a Pca2_1 Hf<sub>0.5</sub>Zr<sub>0.5</sub>O<sub>2</sub> (100) slab in vacuum (6 cation layers) (polar axis c, Hf and Zr in alternate planes, 1×2 cell, bare, doped with 1 La for Hf and 1 interstitial H per 51 Å² cell, dopants in the outermost cation layer at the face with the lower vacuum level before doping) was studied in PBEsol on r2SCAN+rVV10 geometries (remark: not checked against measurements; the doped film is only metastable), where its dissolution energy of hexagonal La<sub>2</sub>O<sub>3</sub> together with H<sub>2</sub>O (displaced host cations form monoclinic HfO<sub>2</sub>) equals -1.867 eV per La and its change with doping in E<sub>vac</sub>(high) − E<sub>vac</sub>(low), with high and low denoting the faces as ranked before doping equals 0.96 eV. Within r2SCAN+rVV10, a slab model of the monoclinic HfO<sub>2</sub> (001) surface (P21/c, free-standing, 6 cation layers) (2×1 cell, bare, doped with 1 La for Hf and 1 interstitial H per 53 Å² cell, dopants in the outermost cation layer) (remark: not checked against measurements) is found to have a dissolution energy of hexagonal La<sub>2</sub>O<sub>3</sub> together with H<sub>2</sub>O (displaced host cations form monoclinic HfO<sub>2</sub>) of -2.584 eV per La and an E<sub>vac</sub> offset change vs. undoped film (dopant-side face − far face) of -1.10 eV. a Pca2_1 ZrO<sub>2</sub> (100) slab in vacuum (6 cation layers) (polar axis c, 1×2 cell, bare, doped with 1 La for Zr and 1 interstitial H per 51 Å² cell, dopants in the second cation layer) was studied in LDA on r2SCAN+rVV10 geometries (remark: not checked against measurements; includes a move of the H to the surface), where its dissolution energy of hexagonal La<sub>2</sub>O<sub>3</sub> together with H<sub>2</sub>O (displaced host cations form monoclinic ZrO<sub>2</sub>) equals -0.673 eV per La and its E<sub>vac</sub> offset change vs. undoped film (dopant-side face − far face) equals -1.54 eV.